(CH₃)₂NNH₂* dissociation to CH₃N(CH₂)NH₂* and H* on the Ru(0001) surface with 1.9 preadsorbed EtCp ligands per nm², surface cell area 1.59 nm²; optB88-vdW//rev-vdW-DF2 (remark: the same calculation in rev-vdW-DF2 missed its lab check on clean surfaces' barriers; the clean surface's cell may differ in width); transition-state destabilization relative to the clean surface, both energies referenced to the gas (positive = less stable): 0.73 eV
reaction Mo((CH3)3CN)2(N(CH3)2)2* + O* → Mo((CH3)3CN)2(CH3NCH2)(N(CH3)2)* + OH* on Mo(110) precovered with 4.6 O per nm², cell cross-section 1.75 nm^2; rev-vdW-DF2 (remark: this method missed its lab check on clean surfaces' barriers; the clean surface's cell may differ in width); transition-state destabilization relative to the clean surface, both energies referenced to the gas (positive = less stable): 0.91 eV